DFT results

Crystal	Space group	System	Functional	Maximum host-atom displacement Δr<sub>max</sub> [Å]
Ba<sub>3</sub>BAsO<sub>3</sub>	P6<sub>3</sub>/mmc	neutral B self-interstitial, calculated in a cell of 32 atoms	PBE	0.832
MnPS3	C2/m	neutral H interstitial, 30-atom cell	rev-vdW-DF2	0.326